| compound | space group | system | method | remark | calculated bandgap energy [eV] |
|---|---|---|---|---|---|
| V2MoO8 | Cmm2 | +1.5% uniaxial strain along [100], other dimensions held | evGW0@PBEsol | doubtful: differences from other cells or methods may come from unequal k-meshes, smearings or other settings | 2.45 |